DFT results

crystal & symmetry & theory & mean interband ε2 from 800 to 2500 nm \\
\hline
Sr$_2$Sn$_2$Bi & No. 65 & r2SCAN+rVV10 & 15 \\